Calculated properties

We ran GGA-PBE on Sc3Y2AlN6 in P3m1 (on the lattice of Sc3In2AlN6) and found that its average nearest-neighbor distance is 2.056 Å and its mean bond length between the Y site and its 4 nearest neighbours is 2.190 Å.

When Na2NI in #187 (same cell size and shape as Na2NBr) is calculated with r²SCAN, the average nearest-neighbor distance is 2.420 Å and the mean bond length between the I site and its 6 nearest neighbours is 3.007 Å.

We ran GGA-PBE on a freestanding sheet of HfTe2 and found that its average nearest-neighbor distance is 2.897 Å, its thickness between the outermost atoms is 3.539 Å, its lattice parameter a is 3.974 Å and its mean bond length between the Te site and its 3 nearest neighbours is 2.897 Å.

When In3PAsSb in P3m1 (+1.5% shear strain between [1-100] and [0001]) is calculated with GGA-PBEsol, the average nearest-neighbor distance is 2.628 Å, the shortest In nearest-neighbour distance is 2.547 Å and the longest In bond length in the first coordination shell is 2.823 Å.

When wurtzite CdS in #186 (-2.4% biaxial strain in (0001), no Poisson relaxation) is calculated with GGA-PBE, the average nearest-neighbor distance is 2.526 Å, the shortest Cd nearest-neighbour distance is 2.526 Å and the longest Cd bond length in the first coordination shell is 2.534 Å.

When CdPb2F6 in #139 (same cell size and shape as Pb2ZnF6) is calculated with GGA-PBE, the average nearest-neighbor distance is 2.276 Å and the mean bond length between the Cd site and its 6 nearest neighbours is 2.100 Å.

We ran GGA-PBEsol on Ni4SiGe3 in Cm (-2.4% uniaxial strain along [100], other dimensions held) and found that its average nearest-neighbor distance is 2.362 Å, its shortest Si nearest-neighbour distance is 2.313 Å and its longest Si bond length in the first coordination shell is 2.375 Å.

When rhombohedral Al4C3 in R-3m (+3% biaxial strain in the (0001) plane, other dimensions held) is calculated with GGA-PBEsol, the average nearest-neighbor distance is 1.995 Å, the shortest Al nearest-neighbour distance is 1.930 Å and the longest Al bond length in the first coordination shell is 2.222 Å.

We ran r²SCAN on MoW2GeSi5 in #8 (+3% biaxial strain in (001), no Poisson relaxation) and found that its average nearest-neighbor distance is 2.615 Å, its shortest W nearest-neighbour distance is 2.586 Å and its longest W bond length in the first coordination shell is 2.755 Å.

We ran DFT-LDA on TaC in #189 (same cell size and shape as TaN) and found that its average nearest-neighbor distance is 2.101 Å and its mean bond length between the C site and its 5 nearest neighbours is 2.117 Å.

We ran GGA-PBE on Ba-I (remark: doubtful) and found that its average nearest-neighbor distance is 4.352 Å, its lattice parameter a is 5.025 Å and its mean bond length between the Ba site and its 8 nearest neighbours is 4.352 Å. Experiment gives it a = 5.01 Å (bcc, 298 K).

When a freestanding sheet of Ga5AlSe6 (biaxial strain ε∥ = -1.5%) is calculated with GGA-PBE, the average nearest-neighbor distance is 2.465 Å, the thickness between the outermost atoms is 4.900 Å, the shortest Ga nearest-neighbour distance is 2.475 Å and the longest Ga bond length in the first coordination shell is 2.519 Å.